CdPb7Te8 [R3m]; GGA-PBEsol (remark: doubtful: the gap is so narrow that the bands may be inverted); harmonic mean of the directional hole effective masses: 0.534 mₑ